Simulation summary

Compound; Space group; System; Method; Remark; Result
amorphous indium-gallium oxide (1:2 In:Ga); -; "Ga atom (with a share of the trapped electrons; neighbours O at 1.87, 1.89 and 1.91 Å; nearest metal In at 2.67 Å; 1.78 Å from the defect) at an O vacancy (charge 0; the missing O was bonded to 1 In and 2 Ga; nearest metals In at 1.7 Å, Ga at 1.8 Å, Ga at 2.8 Å, Ga at 3.1 Å and In at 3.3 Å)"; r²SCAN ΔSCF; "not checked against measurements; a learned potential made the glass; includes a lasting rearrangement of the glass"; Ga 2p core-level binding energy shift relative to the Ga average in the defect-free film -0.42 eV
Al2O3/GaN(0001); -; "Ga atom (bonded to 1 O at 1.89 Å and 3 N at 1.95 to 1.96 Å; 2.3 Å from the defect's centre; 0.7 Å into the GaN from the interface at the Ga face (0001) of GaN) at interstitial H (charge +1; 2.2 Å into the GaN from the interface at the Ga face (0001) of GaN) in a stack"; r²SCAN ΔSCF on HSE06 geometries; "atoms' shifts narrowly missed their lab check; one small model of the interface; the glass has partly ordered"; Ga 2p BE shift (reference: mean line position inside defect-free GaN) 0.82 eV
zinc-blende GaAs; F-43m; Se on As's site next to Si on As's site, charge 0, atom: Ga with 1 Si at 2.37 Å, 2 As at 2.45 Å and 1 Se at 2.60 Å, 2.4 Å from the defect; HSE06 ΔSCF on r²SCAN geometries; "such values missed their lab check, which had only other elements; one k-point can split like atoms by about 0.3 eV"; Ga 2p core-level shift relative to the perfect crystal -0.04 eV
amorphous Ga-Zn oxide (Ga:Zn = 5:1); -; "Ga atom (neighbours O at 1.82, 1.87, 1.94, 1.95 and 2.05 Å; nearest metal Ga at 2.85 Å; 3.02 Å from the defect) at an O vacancy (charge +2; the missing O was bonded to 3 Ga; nearest metals Ga at 2.6 Å, Ga at 2.7 Å, Ga at 2.8 Å, Ga at 3.0 Å and Ga at 3.4 Å)"; r²SCAN ΔSCF; "not checked against measurements; a learned potential made the glass; without the cell's charged background, about 0.2 eV higher per unit of positive charge"; Ga 2p core-level binding energy shift relative to the Ga average in the defect-free film -0.18 eV
amorphous In-Ga-Zn oxide (In:Ga:Zn = 1:4:1); -; "Ga atom (neighbours O at 1.79, 1.80, 1.89 and 1.91 Å; nearest metal In at 2.80 Å; 2.71 Å from the defect) at an O vacancy (charge +2; the missing O was bonded to 3 Ga; nearest metals Ga at 2.4 Å, Ga at 2.7 Å, Ga at 2.9 Å, Ga at 3.3 Å and Ga at 3.5 Å)"; HSE06 ΔSCF on r²SCAN geometries; "not checked against measurements; a learned potential made the glass; without the cell's charged background, about 0.2 eV higher per unit of positive charge"; Ga 2p core-level binding energy shift relative to the Ga average in the defect-free film 0.43 eV